Calculated properties

crystal	space group	method	result
AgPd3S4	No. 84	r²SCAN	imaginary dielectric function ε2 (interband only) at 0.5 eV 11; imaginary dielectric function ε2 (interband only) at 0.75 eV 16; imaginary dielectric function ε2 (interband only) at 1 eV 13; imaginary dielectric function ε2 (interband only) at 1.25 eV 11; imaginary dielectric function ε2 (interband only) at 1.5 eV 11; imaginary dielectric function ε2 (interband only) at 2 eV 13
Ag2CuAlF6	No. 12	r²SCAN	E_form -2.26 eV atom⁻¹